Calculated properties

r2SCAN+rVV10 gives H2 adsorbed on amorphous Ta2O5 with 4.7 OH per square nanometre, following O-H* + MoF6 → O-MoF5* + HF (1.27 nm² surface unit cell) (remark: one patch of a glass that a learned potential made; the precursor's own reaction is doubtful; the slab has a lower form) a min. d(H···H) between adsorbate and surface of 2.01 Å and a net Bader charge of the adsorbed molecule of 0.01 e. r2SCAN+rVV10 gives H2 adsorbed on amorphous SiO2 with 4.1 OH per nm², carrying the product of O-H* + MoCp2H2 → O-MoH(C5H5)2* + H2 (1.45 nm² surface unit cell) (remark: one patch of a glass that a learned potential made; the precursor's own reaction is doubtful; the slab has a lower form) a min. d(H···H) between adsorbate and surface of 2.27 Å and a net Bader charge of the adsorbed molecule of 0.00 e.